We ran LAK on r2SCAN geometries on an O atom (neighbours Ga at 1.88 Å (which has 4 O), Zn at 2.02 Å (4 O), Zn at 2.18 Å (6 O), In at 2.23 Å (5 O); 3.04 Å from the defect) at an O vacancy (charge +1; the missing O was bonded to 2 In and 1 Ga; nearest metals In at 2.0 Å, Ga at 2.0 Å, In at 2.7 Å, Ga at 2.9 Å and Zn at 3.3 Å) in low-density amorphous structure of InGaZnO4 at 5.53 grams per cubic centimetre (remark: not checked against measurements; a learned potential made the glass; this form is never the stable one in HSE06) and found that its ¹⁷O a_iso is -39.2 MHz, its smallest-magnitude principal value of the ¹⁷O hyperfine tensor is -24.1 MHz, its ¹⁷O hyperfine coupling A_yy (intermediate-magnitude principal value) is -24.3 MHz and its largest-magnitude ¹⁷O A-tensor principal component is -69.3 MHz.